Simulation summary

ordered Zn0.5Cd0.5S0.25Se0.25Te0.5 in Fmm2, #42
functional: revPBE0
transverse sound velocity vt of the polycrystalline aggregate: 1.964 km/s
elastic-constant Debye temperature TD: 214.2 K

Mg3Sn3S4Se2 in P3m1, #156
functional: PBEsol
mass density: 4.621 g/cm^3
mean NN distance: 2.742 angstrom
a-axis lattice constant: 3.876 angstrom
cell parameter along the c axis: 19.76 angstrom
Mg-site bond length averaged over the 6 nearest neighbours: 2.671 angstrom

ScRhGa in P-6m2, #187
functional: HSEsol+SOC
average DOS within approximately ±0.2 eV of the Fermi level: 0.407 states/eV per atom
average electron speed at the Fermi level: 6.027 10⁵ m/s

Rb2AuF5 in P4/mmm, #123, in the Rb2CuF5 lattice
functional: MGGAC
average DOS within approximately ±0.2 eV of the Fermi level: 0.635 states/eV per atom

ordered KNaS0.5Te0.5 in P4mm, #99
functional: HSE06
calculated Eg (direct): 2.813 eV

ScIrGa2 in Cmcm, #63
functional: PBEsol
ΔHf: -0.74 eV/atom

Mg3InN3 in P4/mmm, #123
functional: SevenNet-0 (machine-learned potential)
remark: without LO-TO splitting
highest-frequency Γ mode without LO–TO splitting: 589 cm-1

SnHfSi2O8 in P2/m, #10
functional: PET-OMAD-S (machine-learned potential)
bulk modulus K: 244 GPa

MgBe3S2Te2 in Amm2, #38
functional: PBEsol
remark: without LO-TO splitting
highest-frequency Γ mode without LO–TO splitting: 540 cm-1

Be2HgSSe2 in Cmc21, #36
functional: PBE0
elastic-constant Debye temperature TD: 325.0 K

Mg2YNbO6 in R3
functional: WC
remark: doubtful: it includes the strain energy of another functional's geometry
ΔHf: -3.07 eV/atom

HfNiCuIn in F-43m
functional: HSE06
wavenumber of the lowest-lying optical phonon at the Brillouin zone centre (negative if imaginary): 130.2 cm-1

BeCdZn2S4 in R3m, +3% biaxial strain in the (0001) plane
functional: PBEsol
static k value: 9.9

BSe in R-3m, #166, biaxial ε∥ = -0.8%, (0001) plane
functional: rev-vdW-DF2
wavenumber of the lowest-lying optical phonon at the Brillouin zone centre (negative if imaginary): 126.8 cm-1
κl,avg (300 K): 73.50 W/m·K
κL perpendicular to c at 300 K: 108.8 W/m·K
κl,avg (300 K, no isotope scattering): 146.7 W/m·K

cotunnite-type BaF2
functional: PBEsol
calculated band gap Eg: 7.05 eV
measured: BaF2 (Fm-3m): band gap = 10.6 eV

In2GaAl2P5 in R3m
functional: HSE06
calculated band gap Eg: 1.96 eV